Formula  Case  Functional  Remark  O 1s core ionization energy (relative to the vacuum level of the surface with no adsorbate, calibrated using one experimental peak) [eV]  Oxygen 1s core-electron binding energy shift (ΔCEBE) from the same level in the substrate [eV]
hydroxylated monoclinic HfO2(-111), with 2.3 terminal OH, 2.3 bridging OH and 2.3 H2O per nm²  surface O atom (bonded to 2 H and Hf; donating an H bond to Cl, donating an H bond to O; 0.3 Å below the adsorbate-free surface's top heavy atom) beside reacted Si2Cl6 (split into Cl4Si2 (on O) and 2 × Cl (on Hf)), coverage 0.76 per nm²  PBEsol ΔSCF on r2SCAN+rVV10 geometries  its lab check passed, but had no case like this; other products may be lower  538.48  3.59